First-principles data

gas-phase reaction ZnBr2 + H2O → ZnBr(OH) + HBr | CCSD(T)//ωB97M-V (remark: not checked against measurements; the saddle lies below the separated products; the barrier from the reactants' complex may be much higher) | enthalpy of activation at 298 K (one step, relative to separated reactants) 68.7 kJ/mol
monoclinic indium gallium zinc oxide (InGaZnO4) [P2/m], V(Ga), Ga and Zn ordered in rows, charge 0, spin 1/2, about C1 symmetry | HSE06 (remark: the state is in doubt) | total gallium spin population 0.00 electrons | total indium spin population 0.01 electrons | total oxygen spin population 0.98 electrons | total zinc spin population 0.01 electrons
amorphous SiO2 with 4.1 OH per nm², F atom (in F5W; bonded to W; one of 5 alike) of reacted WF6 (split into F5W (on O) and F (on Si)), coverage 0.69 per nm² | r2SCAN ΔSCF on r2SCAN+rVV10 geometries (remark: not checked against measurements; one small patch, and a learned potential made the glass; the surface is metastable, as it has a lower form; other products may be lower; less sure, as electrons probably drifted into a level that the hole pulls down) | F 1s binding energy shift relative to F bonded to W in gas-phase WF6 -1.26 eV | core-hole screening part of the F 1s CLS relative to F bonded to W in an isolated WF6 molecule -0.85 eV
Pt3Al [I4/mcm], r2SCAN structure | r2SCAN + SOC + Boltzmann transport with a constant relaxation time (remark: the same calculation in r2SCAN missed its lab check on Hall coefficients for a constant mean free path; the lattice has imaginary phonons at 295 K in one or more functionals; the mean Hall coefficient's sign depends on the scattering that is assumed) | ordinary low-field Hall coefficient R_H for B ∥ a at 295 K (negative for electrons) -0.049 ×10⁻¹⁰ m³/C | 295 K low-field ordinary Hall coefficient (B along c, electrons negative, holes positive) 2.79 ×10⁻¹⁰ m³/C | directional mean of the ordinary Hall coefficient for ω_cτ ≪ 1 at 295 K (R_H < 0 for electrons) 0.897 ×10⁻¹⁰ m³/C